Computed values

formula; symmetry; case; theory; Au-Al bond length (most elongated bond of this type) under a tensile strain of 27.5% [Å]
cubic gold dialuminide; Fm-3m; C1 (fluorite) structure, fully relaxed tensile deformation in the [111] direction; DFT-r2SCAN; 3.180